According to r2SCAN meta-GGA, Gd2Ni3Si (P63/mmc) has a density of 9.18 g/cm^3, a ΔE vs. competing phases of 24 meV per atom, an E_coh per atom of 4.97 eV per atom and a density of states at the Fermi level of 0.54 per eV per atom.
At the r2SCAN meta-GGA level, Ga2 Mg1 Pt2 (P-3m1, No. 164) shows a density of 10.91 g/cm^3, a ΔE vs. competing phases of 8 meV per atom, an E_coh per atom of 4.49 eV per atom and a density of states at the Fermi level of 0.31 per eV per atom.
At the r2SCAN meta-GGA level, Ge2 Rh3 Zr1 (P63/mmc, No. 194) shows a density of 9.87 g/cm^3, a ΔE vs. competing phases of -7 meV per atom, an E_coh per atom of 5.77 eV per atom and a density of states at the Fermi level of 0.29 per eV per atom.
According to r2SCAN+D4, PrIrBr (P-3m1) has a density of 7.97 g/cm^3, a ΔE vs. competing phases of -2 meV per atom and a density of states at the Fermi level of 0.31 per eV per atom.
According to r2SCAN+rVV10, HgMoN2 (P63mc) has a density of 10.92 g/cm^3, a ΔE vs. competing phases of 340 meV per atom, an E_coh per atom of 4.12 eV per atom and a density of states at the Fermi level of 0.16 per eV per atom.
According to r2SCAN+D4, ordered Ta1.5Nb0.5Se (P4mm, No. 99) has a density of 11.52 g/cm^3, a ΔE vs. competing phases of 9 meV per atom and a density of states at the Fermi level of 0.60 per eV per atom.
According to r2SCAN meta-GGA, Cu2 S1 Si1 Te2 (Cmc21, No. 36) has a density of 5.37 g/cm^3, a ΔE vs. competing phases of 91 meV per atom and an E_coh per atom of 3.51 eV per atom.
According to r2SCAN meta-GGA, Al2 Ge1 N4 Zn1 (Pmn21, No. 31) has a density of 4.73 g/cm^3, a ΔE vs. competing phases of -3 meV per atom and an E_coh per atom of 4.94 eV per atom.
At the r2SCAN meta-GGA level, K1 Pd1 Sn2 (Cmcm, No. 63) shows a density of 5.80 g/cm^3, a ΔE vs. competing phases of 22 meV per atom, an E_coh per atom of 3.28 eV per atom and a density of states at the Fermi level of 0.36 per eV per atom.
At the r2SCAN meta-GGA level, Co6 Cr1 V1 (P-6m2, No. 187) shows a density of 8.65 g/cm^3, a ΔE vs. competing phases of 95 meV per atom, an E_coh per atom of 4.51 eV per atom and a density of states at the Fermi level of 0.75 per eV per atom.
At the r2SCAN meta-GGA level, Au6 Cs5 (Cmmm, No. 65) shows a density of 7.31 g/cm^3, a ΔE vs. competing phases of 16 meV per atom, an E_coh per atom of 2.52 eV per atom and a density of states at the Fermi level of 0.14 per eV per atom.
According to r2SCAN meta-GGA, La6 O12 Te1 (R-3, No. 148) has a density of 6.23 g/cm^3, a ΔE vs. competing phases of -34 meV per atom and an E_coh per atom of 6.43 eV per atom.